First-principles data

Within LAK on r2SCAN geometries, β-Ga2O3 (C2/m) with Mn on 4.17% of the Ga sites (1.6×10²¹ cm⁻³) (periodic array of neutral dopants, site beside 6 O, at the undoped r2SCAN lattice, site symmetry m, no spin-orbit coupling) (remark: not checked against measurements; another form is close in energy, and other methods may prefer it) is found to have a calculated ⟨E_IB⟩ − E_V of the lowest majority-spin gap impurity band of 1.74 eV, a calculated E_IB,bottom − E_V for the lowest majority-spin impurity band in the gap of 1.68 eV, a calculated lowest spin-majority gap impurity band, upper edge above the VBM of 1.81 eV, an occupation of the lowest in-gap majority-spin impurity band of 100 %, a fraction on Mn of the lowest majority-spin impurity band in the gap of 59 % and a projection onto Mn's neighbours of the lowest-lying spin-majority in-gap impurity band of 33 %. Within r2SCAN meta-GGA, GaN (hexagonal, P63mc) with 6.25% Sn occupancy on the N site (2.7×10²¹ cm⁻³) (periodic dopants in charge state q = 0, undoped lattice parameters from r2SCAN, w/o SOC) (remark: not checked against measurements) is found to have a calculated ⟨E_IB⟩ − E_V of the lowest majority-spin gap impurity band of 0.81 eV, a calculated E_IB,bottom − E_V for the lowest majority-spin impurity band in the gap of 0.17 eV, a calculated lowest spin-majority gap impurity band, upper edge above the VBM of 1.20 eV, an occupation of the lowest in-gap majority-spin impurity band of 100 %, a fraction on Sn of the lowest majority-spin impurity band in the gap of 35 % and a projection onto Sn's neighbours of the lowest-lying spin-majority in-gap impurity band of 30 %. Within HSE06 on r2SCAN geometries, 3C-SiC (F-43m) with V on 3.12% of the C sites (1.5×10²¹ cm⁻³) (periodic array of neutral dopants, at the undoped r2SCAN lattice, site symmetry 3m, no spin-orbit coupling) (remark: not checked against measurements; the valence band edge is ill-defined) is found to have a calculated ⟨E_IB⟩ − E_V of the lowest majority-spin gap impurity band of 0.35 eV, a calculated E_IB,bottom − E_V for the lowest majority-spin impurity band in the gap of 0.18 eV, a calculated lowest spin-majority gap impurity band, upper edge above the VBM of 0.50 eV, an occupation of the lowest in-gap majority-spin impurity band of 100 %, a fraction on V of the lowest majority-spin impurity band in the gap of 46 % and a projection onto V's neighbours of the lowest-lying spin-majority in-gap impurity band of 18 %. GaN (hexagonal, P63mc) with 2.78% Sn occupancy on the N site (1.2×10²¹ cm⁻³) (periodic dopants in charge state q = 0, undoped lattice parameters from r2SCAN, w/o SOC) was studied in HSE06 on r2SCAN geometries (remark: not checked against measurements), where its calculated ⟨E_IB⟩ − E_V of the lowest majority-spin gap impurity band equals 1.15 eV, its calculated E_IB,bottom − E_V for the lowest majority-spin impurity band in the gap equals 1.09 eV, its calculated lowest spin-majority gap impurity band, upper edge above the VBM equals 1.38 eV, its occupation of the lowest in-gap majority-spin impurity band equals 100 %, its fraction on Sn of the lowest majority-spin impurity band in the gap equals 37 % and its projection onto Sn's neighbours of the lowest-lying spin-majority in-gap impurity band equals 26 %.